Computed values

| crystal | symmetry | system | functional | theoretical band-gap energy [eV] | experiment |
|---|---|---|---|---|---|
| TiSiC2 | P-4m2 | -1.5% uniaxial strain along [110] | r2SCAN | 0.79 | - |
| B-tantalum pentoxide | - | -1% (001) biaxial strain | HISS | 5.57 | unstrained Ta2O5 (phase not stated): band gap 4.0 eV |
| WRu2Ni | P4/mmm, tetragonal | uniaxial strain ε = +2% along [001] | r²SCAN-L | 0.00 | - |
| As2O3 (arsenic trioxide) | Fdd2, orthorhombic | - | HSE06 | 4.72 | As2O3 (monoclinic, P21/c): band gap 4.0 eV |
| Ba2AlTaO6 (barium aluminum tantalate) | Pmmm, orthorhombic | keeping the Pb2AlTaO6 lattice | r2SCAN | 1.21 | - |
| Ca2Os2Ge2C | C2/m, monoclinic | +3.6% shear deformation between [010] and [001] | vdW-DF3-opt2 | 0.00 | - |
| SrMg2Sn2 | I4/mmm | +2.4% uniaxial strain along [110] | r²SCAN-L | 0.00 | - |
| NbMoVCrC2 | P4mm, tetragonal | - | HSE06 | 0.00 | - |
| ordered Mg0.5Cd0.5Se0.5Te0.5 | R3m, rhombohedral | - | DD-r²SCANH | 2.38 | - |
| Ca3Ga2As4 | C2/c, monoclinic | - | HSE06 | 1.23 | - |
| L1₂-ordered Pd3Ag | - | biaxially strained by -2.25% in the (001) plane, cell otherwise fixed | LDA | 0.00 | - |
| Cu2CdGeTe2Se2 | C2, monoclinic | - | HSE06 | 0.82 | - |